{"formula": "SbAsO3", "case": "neutral As-on-Sb antisite in a sheet, 30-atom cell, from the pure elements", "xc": "DFT (PBEsol)", "formation energy E_f [eV]": 0.34}
{"formula": "V₃Ba₂O₉", "sg": "P2₁", "case": "P-for-O substitution (site 9 of 9), substitution level 1/18", "xc": "r2SCAN meta-GGA", "total spin magnetic moment of the cell [Bohr magnetons]": 1, "highest spin moment of any atom [Bohr magnetons]": 0.755}
{"formula": "MgCu2SnSe4", "sg": "Pmn21", "case": "Cd substituting for Cu, 1 in 8", "xc": "HSE06 hybrid DFT", "energy of substitution [eV]": 0.42}
{"formula": "InSc₅N₆", "sg": "Pmmm", "xc": "HSE06 hybrid DFT", "calculated max. energy gap near EF [eV]": 1.491, "calculated E_gap (HOMO-LUMO) [eV]": 1.491}
{"formula": "cattierite (CoS₂)", "case": "neutral vacancy on the S sublattice, 24-atom host supercell, Co-rich regime", "xc": "DFT (PBEsol)", "formation energy E_f [eV]": 0.73}
{"formula": "MnSc₆As₂", "case": "(101̄0) slab, thickness ≈ 12 Å, indices referred to the ordered cell, Hf substituted for the outermost Sc", "xc": "HSE03", "calculated band gap Eg [eV]": 0.00}
{"formula": "ordered Ge₂.₅Si₁.₅C₃", "sg": "P1", "case": "neutral antisite Si on the C sublattice (site 4 of 6), 28-atom supercell", "xc": "DFT-LDA", "density of states N(E) averaged over approximately EF ± 0.4 eV [states/eV per atom]": 0.102}
{"formula": "ReIn₆O₁₂", "sg": "R3̄", "xc": "revM06", "calculated E_gap (HOMO-LUMO) [eV]": 3.285, "highest spin moment of any atom [Bohr magnetons]": 0.895}
{"formula": "Ag₃Au", "sg": "Cmcm", "case": "(001) slab, 4.7 Å thick layer", "xc": "DFT (PBEsol)", "workfunction [eV]": 4.92}
{"formula": "Mo₂CrW₂ZrN₆", "sg": "P312", "xc": "DFT (PBEsol)", "remark": "doubtful: the cell and its end members may not have kept one structure", "ΔE_mix vs. P312 ZrW₂Mo₃N₆ and P312 ZrW₂Cr₃N₆ [meV atom⁻¹]": 13.37}
{"formula": "Y₅Sb₃", "sg": "P6₃/mcm", "case": "neutral vacancy on the Y sublattice (8-fold site), 32-atom host supercell, Sb-rich regime", "xc": "PET-OMAD-S (machine-learned potential)", "formation energy E_f [eV]": -0.17}
{"formula": "CoPtNi3", "sg": "R3m", "case": "(11-20) surface, 7.7 Å film", "xc": "HSE06 hybrid DFT", "density of states N(E) averaged over approximately EF ± 0.2 eV [states/eV per atom]": 0.214, "spin polarisation in the vicinity of the Fermi level [%]": -1.25, "highest spin moment of any atom [Bohr magnetons]": 2.220}
{"formula": "Mo₃TaCN₃", "sg": "P3m1", "case": "neutral vacancy on the C sublattice, 32-site supercell, all Δμ = 0 relative to the elemental phases", "xc": "DFT (PBEsol)", "formation energy E_f [eV]": 2.16}
{"formula": "Fe₄Mn₃", "sg": "I4mm", "xc": "SevenNet-l3i5 (machine-learned potential)", "remark": "without LO-TO splitting", "highest-frequency Γ mode without LO–TO splitting [cm⁻¹]": 365}
{"formula": "ordered Sn₀.₅Si₀.₃₇₅Ge₀.₁₂₅", "sg": "P3m1", "xc": "GFN1-xTB (tight binding)", "atomic volume [A^3/atom]": 27.5}
{"formula": "SnAu", "sg": "Pnma", "case": "(100) slab, 8.7 Å thick layer", "xc": "DFT-LDA", "density of states N(E) averaged over approximately EF ± 0.2 eV [states/eV per atom]": 0.492}
{"formula": "Nb₂Ta₄HfC₇", "sg": "C2/m", "xc": "DFT-LDA", "density of states N(E) averaged over approximately EF ± 0.4 eV [states/eV per atom]": 0.314}
{"formula": "InCsBr₂", "sg": "C2/c", "xc": "r2SCAN meta-GGA", "electron band mass [m_e]": 0.71}
{"formula": "Sn₂MnV₂Si₄", "sg": "C2", "xc": "DFT (PBEsol)", "magnetization M [μB/atom]": 0.11}
{"formula": "Fe₂NbZrP₂", "sg": "Pmn2₁", "xc": "mBEEF", "atomic volume [A^3/atom]": 13.0}
{"formula": "Au₃BaSi", "sg": "C2/m", "xc": "rev-vdW-DF2", "density of states N(E) averaged over approximately EF ± 0.4 eV [states/eV per atom]": 0.409}
{"formula": "Ga5AlN5As", "sg": "P3m1", "case": "neutral As vacancy, 48-atom cell", "xc": "DFT-LDA", "remark": "doubtful", "total spin magnetic moment of the cell [Bohr magnetons]": 0.104, "highest spin moment of any atom [Bohr magnetons]": 0.006}
{"formula": "Ir2CoZn", "sg": "I-4m2", "case": "(100) surface, 3.7 Å film", "xc": "HSE06 hybrid DFT", "remark": "doubtful", "workfunction [eV]": 3.83}
{"formula": "AgTaCl6", "sg": "R-3", "case": "neutral Cl interstitial, 32-atom cell", "xc": "MS1", "calculated max. energy gap near EF [eV]": 1.247, "calculated E_gap (HOMO-LUMO) [eV]": 0.363}